Computed values

fluorinated wurtzite-phase ZnO(10-10) carrying 11.9 F/nm², surface Zn atom (bonded to O and 2 F, and to O of the adsorbate; 0.9 Å below the adsorbate-free surface's top heavy atom; one of 2 alike) beside reacted acetylacetone (enol) (split into C5H7O2 (on Zn) and H (on O)), coverage 0.75 per nm²
functional: r2SCAN on r2SCAN+rVV10 geometries
remark: the surface is metastable, as it has a lower form; other products may be lower
atoms-in-molecules (AIM) charge on Zn in the ground state: 1.43 e
Bader charge on Zn in the core-hole state, including the charge of the hole: 2.02 e
highest minus lowest initial-state Zn 2p3/2 core-level shift (CLS) among like atoms: 0.10 eV